DFT results

1. ZnSr4O5 in Pca21, no. 29: r²SCAN heat of formation -2.7 eV/atom
2. Y2Sr2CP2 in P4/nmm, no. 129: r²SCAN heat of formation -1.1 eV/atom
3. Cr3V2Si in P2/m, no. 10: r²SCAN heat of formation -0.1 eV/atom
4. Sn12Fe4Ca3Sb in Ama2, no. 40: r²SCAN heat of formation -0.1 eV/atom
5. Nb7Ge3 in Pnma, no. 62: r²SCAN heat of formation -0.4 eV/atom
6. TcRuCa2O6 in P21/c, no. 14: r²SCAN heat of formation -2.2 eV/atom
7. Cu4O in Pmmm, no. 47: r²SCAN heat of formation -0.3 eV/atom
8. WBC in Pnma, no. 62: r²SCAN heat of formation 0.1 eV/atom
9. Sc2FeCuO5 in P-6m2, no. 187: r²SCAN+U heat of formation -2.7 eV/atom
10. Rh5SrGe3 in Pnma, no. 62, no spin: r²SCAN heat of formation -0.7 eV/atom
11. Al2Ba2Se5 in Pbca, no. 61: r²SCAN heat of formation -1.7 eV/atom
12. WCoN2 in P63/mmc, no. 194: r²SCAN heat of formation -0.4 eV/atom
13. SnFe2Zr2 in P4/mbm, no. 127: r²SCAN heat of formation -0.2 eV/atom
14. GaRuMn3Sb5 in P63mc, no. 186: r²SCAN+rVV10 heat of formation -0.1 eV/atom
15. In3Y2N5 in R3m, no. 160: r²SCAN heat of formation -0.6 eV/atom
16. Ru2ZnO5 in Imm2, no. 44: r²SCAN heat of formation -1.2 eV/atom